DFT results

rhombohedral K5LiAs2 [R-3m] / MACE-MPA-0 (machine-learned potential) / K0: 15 GPa
PtPd3Te8 [P-3m1] / GGA-PBEsol / K0: 70 GPa
YPd5Sn [P4/mmm] / GGA-PBEsol / K0: 143 GPa
monoclinic Zn6S5Te [C2] / GGA-PBEsol / K0: 72 GPa
monoclinic HgAlGaSe2 [C2/m] / GGA-PBEsol / K0: 20 GPa
BaTa2O6 [P-31m] / MACE-MPA-0+D3(BJ) (machine-learned potential) / K0: 91 GPa
trigonal Ti3Pt2NiGe3 [P3m1] / PET-OMat-S (machine-learned potential) / K0: 146 GPa
orthorhombic Co2Ni2GeSi3 [Fmm2] / GGA-PBEsol / K0: 194 GPa
tetragonal FeCo2Pt5Ni2 [P4/mmm] / SevenNet-l3i5 (machine-learned potential) / K0: 254 GPa
triclinic ScGa11Ge6O30 [P1] / r²SCAN / K0: 174 GPa
monoclinic Ba2InPbP [P2_1/m] / PET-MAD-S 1.6 (machine-learned potential) / K0: 26 GPa
Cd2HgZn2Se5 [R3m] / MACE-MPA-0 (machine-learned potential) / K0: 45 GPa